[r²SCAN+SOC] La2Rh2Pd in Immm, (100) surface, 9.1 Å film: workfunction = 2.97 eV
[r²SCAN] NaSO₂ in P2/c, (0 0 1)-oriented surface, 14.4 Å film: workfunction = 4.09 eV
[WC] Ti2TaSn in P4/mmm, (110) surface, 9.6 Å film: workfunction = 4.50 eV
[WC] FeRh₂Ge in I4/mmm, (1 0 0)-oriented surface, 7.9 Å film: workfunction = 4.57 eV
[LDA] TaMoSe₄, antimony substitutional on selenium (next to 3 Ta) in a sheet, 1 in 24: workfunction = 5.51 eV
[r²SCAN+SOC] Hf₄NbZn₅ in P4/mmm, (1 0 1)-oriented surface, 13.0 Å film: workfunction = 4.03 eV
[HSE06] Ir₄Co in I4/m, (1 1 0)-oriented surface, 4.2 Å film (remark: doubtful): workfunction = 5.06 eV
[HISS+SOC] Zr₂AuAl₂ in P4/mbm, (1 0 0)-oriented surface, 13.1 Å film: workfunction = 3.84 eV
[r²SCAN] TiTaAlN in P-6m2, (11-20) surface, 4.5 Å film: workfunction = 3.71 eV
[PBEsol] SrPt₂GaAl in I4̄m2, (1 0 0)-oriented surface, 8.4 Å film: workfunction = 3.66 eV
[SG4] TaNb₂C₃ in P4/nmm, (1 0 0)-oriented surface, 7.9 Å film: workfunction = 3.71 eV
[PBEsol] SnTe3 in P4/mmm, (110) surface, 15.7 Å film (remark: doubtful): workfunction = 4.53 eV
[HSE06] MgLaSi₂ in I4₁/amd, (1 1 0)-oriented surface, 6.0 Å film: workfunction = 3.46 eV
[HSE06] Pt₈Sn in I4/mmm, (1 1 0)-oriented surface, 11.8 Å film: workfunction = 5.50 eV
[HSE06] L21 ZrPd₂In, (1 1 0)-oriented surface, 6.9 Å film: workfunction = 3.90 eV
[r²SCAN] V₅S₄ in I4/m, (1 0 1)-oriented surface, 5.9 Å film: workfunction = 3.84 eV
[r²SCAN] MgLaAu₂Zn₂ in P3̄m1, (101̄0)-oriented surface, 11.6 Å film: workfunction = 4.23 eV
[HSE06] CoGa₂Al₆ in Immm, (0 0 1)-oriented surface, 6.2 Å film: workfunction = 4.43 eV
[HSE12] Pt₂Cu in I4/mmm, (0 0 1)-oriented surface, 22.3 Å film: workfunction = 5.93 eV
[r²SCAN] TiNb₂Mo₆ in P1̄, (0 0 1)-oriented surface, 15.1 Å film: workfunction = 4.01 eV
[r²SCAN+rVV10] RuNi₄Al₅ in P4/mmm, (1 0 1)-oriented surface, 11.4 Å film: workfunction = 4.46 eV
[N12] W2B3 in Imm2, (100) surface, 7.6 Å film: workfunction = 4.83 eV
[r²SCAN] MnNb2S6, neutral Nb vacancy in a sheet, 27-atom cell (remark: not the ground state): workfunction = 5.71 eV
[LDA] Mg2Ir3Zn6, (100) film, about 9 Å thick (on the ordered crystal's own axes), with Ca for the outermost Mg: workfunction = 2.53 eV
[r²SCAN] TaNbVW in F4̄3m, (1 1 0)-oriented surface, 6.7 Å film: workfunction = 4.79 eV
[r²SCAN+rVV10] BeAg₂SnSe₄ in I4̄, (1 0 0)-oriented surface, 11.8 Å film (remark: doubtful: the k-mesh, or the interpolation on it, may be too coarse): workfunction = 5.54 eV
[HSE06] Mg₃Zn₉Al₂ in Immm, (0 1 0)-oriented surface, 9.5 Å film: workfunction = 4.21 eV
[r²SCAN] CuAl₃ in R3̄m, (112̄0)-oriented surface, 7.0 Å film: workfunction = 4.24 eV
[PBEsol] Cu₂P, (111) surface slab, about 12 Å thick: workfunction = 4.76 eV
[r²SCAN+D3(BJ)-ATM+SOC] HfNbTi3C5 in I4mm, (110) surface, 4.4 Å film: workfunction = 3.48 eV
[PBEsol] YNi2In in P63/mmc, (10-10) surface, 11.3 Å film: workfunction = 3.56 eV
[vdW-DF] BaNiZnAs₂ in I4̄m2, (1 0 0)-oriented surface, 8.2 Å film: workfunction = 3.72 eV